crystal	symmetry	functional	result
BaPt3Ge2	C2/m	DFT (r2SCAN)	nearest-neighbour bond length d(Pt–Ge) 2.45 angstrom; nearest-neighbour bond length d(Ba–Ge) 3.22 angstrom
CsSrNbSe4	P21/m	r²SCAN+rVV10	nearest-neighbour bond length d(Nb–Se) 2.39 angstrom; nearest-neighbour bond length d(Sr–Se) 3.15 angstrom; nearest-neighbour bond length d(Cs–Se) 3.58 angstrom
TlScIn2Cl6	R-3	r²SCAN+rVV10	nearest-neighbour bond length d(Sc–Cl) 2.48 angstrom; nearest-neighbour bond length d(In–Cl) 3.05 angstrom; nearest-neighbour bond length d(Tl–Cl) 3.14 angstrom
TiMnCu4Zn2	P4/mmm	DFT (r2SCAN)	nearest-neighbour bond length d(Cu–Zn) 2.56 angstrom; nearest-neighbour bond length d(Mn–Cu) 2.56 angstrom; nearest-neighbour bond length d(Ti–Cu) 2.56 angstrom
K4CdNp3O12	Im-3m	DFT (r2SCAN)	nearest-neighbour bond length d(Np–O) 1.94 angstrom; nearest-neighbour bond length d(Cd–O) 2.31 angstrom; nearest-neighbour bond length d(K–O) 3.01 angstrom
TlCaCrCl6	P-31c	r²SCAN+U+rVV10	nearest-neighbour bond length d(Cr–Cl) 2.37 angstrom; nearest-neighbour bond length d(Ca–Cl) 2.72 angstrom; nearest-neighbour bond length d(Tl–Cl) 3.13 angstrom
Pt4GaAl3	R3	DFT (r2SCAN)	nearest-neighbour bond length d(Pt–Al) 2.60 angstrom; nearest-neighbour bond length d(Pt–Ga) 2.61 angstrom
Ba2LaRhO6	C2/m	DFT (r2SCAN)	nearest-neighbour bond length d(Rh–O) 1.95 angstrom; nearest-neighbour bond length d(La–O) 2.34 angstrom; nearest-neighbour bond length d(Ba–O) 2.79 angstrom
CsLiTlI3	Cmcm	r²SCAN+rVV10	nearest-neighbour bond length d(Li–I) 2.76 angstrom; nearest-neighbour bond length d(Tl–I) 3.36 angstrom; nearest-neighbour bond length d(Cs–I) 3.84 angstrom
C8H18N2NiS2	Pc	r²SCAN+rVV10	nearest-neighbour bond length d(H–C) 1.09 angstrom; nearest-neighbour bond length d(N–C) 1.48 angstrom; nearest-neighbour bond length d(C–S) 1.84 angstrom; nearest-neighbour bond length d(N–Ni) 1.93 angstrom
NpTe2Br2	C2/m	r²SCAN+rVV10	shortest Te–Te bond length 2.68 angstrom; nearest-neighbour bond length d(Np–Br) 2.85 angstrom
AgCuF3	P21/c	DFT (r2SCAN)	nearest-neighbour bond length d(Cu–F) 1.88 angstrom; nearest-neighbour bond length d(Ag–F) 2.36 angstrom
Ca3EuBr8	R-3m	r²SCAN+rVV10	nearest-neighbour bond length d(Ca–Br) 2.91 angstrom; nearest-neighbour bond length d(Eu–Br) 2.99 angstrom
Ta4Fe7Ge6	Im-3m	DFT (r2SCAN)	nearest-neighbour bond length d(Fe–Ge) 2.40 angstrom; nearest-neighbour bond length d(Ta–Fe) 2.75 angstrom
Tb(SeO3)F	P21/m	DFT (r2SCAN)	nearest-neighbour bond length d(Se–O) 1.67 angstrom; nearest-neighbour bond length d(Tb–F) 2.20 angstrom
VW2Cr	Fm-3m	DFT (r2SCAN)	nearest-neighbour bond length d(V–W) 2.63 angstrom; nearest-neighbour bond length d(W–Cr) 2.63 angstrom